VS3 (Cmcm); rVV10 (remark: not the ground state; doubtful: a missing or small moment may come from starting with too little spin, or none); volume per atom: 17.9 A^3/atom
Ba2NiAg3Si2 (P3m1), under 4 GPa; PET-OMat-S (machine-learned potential); volume per atom: 22.7 A^3/atom
ordered Pt2AgIn0.5Ga0.5 (P4/mmm), -1% equibiaxial strain in (001); PET-MAD-S 1.6 (machine-learned potential); volume per atom: 16.0 A^3/atom
MgHg5SeTe5 (P3m1), -1.5% [1-100] uniaxial strain; r²SCAN; volume per atom: 33.9 A^3/atom
Nb5Mo (P4/mmm); PBEsol; volume per atom: 17.1 A^3/atom
HfTiGe (P4/nmm); LAK; volume per atom: 18.2 A^3/atom
AuCu3-type YSn3; LAK; volume per atom: 27.1 A^3/atom
MgCuSTe (P4/mmm), under 3 GPa; HSE06; volume per atom: 19.1 A^3/atom